First-principles data

[G0W0@ωB97X-D3(BJ)//ωB97X-D3(BJ)] gaseous MoOI2, name: diiodooxomolybdenum (remark: not checked against measurements): EB of occupied level 1 (numbered from the HOMO, degenerate levels grouped) = 8.8 eV, EB of occupied level 2 (numbered from the HOMO, degenerate levels grouped) = 9.7 eV, EB of occupied level 3 (numbered from the HOMO, degenerate levels grouped) = 10.0 eV, EB of occupied level 4 (numbered from the HOMO, degenerate levels grouped) = 10.3 eV, EB of occupied level 5 (numbered from the HOMO, degenerate levels grouped) = 10.5 eV, EB of occupied level 6 (numbered from the HOMO, degenerate levels grouped) = 10.6 eV
[r2SCAN] a-InGaO (In:Ga = 1:1), In atom (bonded to 5 O; 3.89 Å from the defect) at interstitial H (charge +1; as a hydroxyl; nearest metals Ga at 2.3 Å, Ga at 2.4 Å, Ga at 2.7 Å, Ga at 2.8 Å and In at 2.9 Å) (remark: such values missed their lab check, which had only other elements; a learned potential made the glass): nuclear quadrupole interaction constant C_Q(¹¹⁵In) = 265 MHz, quadrupolar asymmetry = 0.17
[HSE06] C vacancy with added 4 H near the interface of SiO2 on the polar faces of 4H-SiC, 3.8 Å from the SiO₂/4H-SiC(0001) Si-face interface (interface 1), on the 4H-SiC side (remark: one site in one model; this method missed its lab check): one third of the trace of the 29Si hyperfine tensor A, atom with the most spin, charge state +1 = -18.6 MHz
[transition-state theory on PBEsol with r2SCAN+rVV10's prefactor] isolated Al adatom at an Ge-alloyed B-type step edge on Al(111) (Ge in alternate edge sites) (remark: the same calculation in r2SCAN+rVV10 missed its lab check on barriers; the adatom is metastable, as it's lower once it enters or rearranges the surface; the added element's arrangement is assumed; only a scale, as the barrier is under 3 kT): hop-over (roll-over) step-descent rate per path at 250 °C = 2.2e+11 s⁻¹, hop-over (roll-over) step-descent rate per path at 400 °C = 3.9e+11 s⁻¹